Calculated properties

According to TASK, an In dangling bond (back-bonded to two As and one O) near the HfO₂/In-terminated InAs(001) interface (0.2 Å from interface 1 into the InAs, whose upper (001) face is cation-terminated and abuts HfO₂) (remark: one site in one model; one charge is only metastable; the same calculation in HSE06 failed its lab check on Si and SiC) has an Et − Ev (+1/0), InAs of 0.84 eV, an Et − Ev (+1/-1), InAs of 0.94 eV and an Et − Ev (0/-1), InAs of 1.03 eV.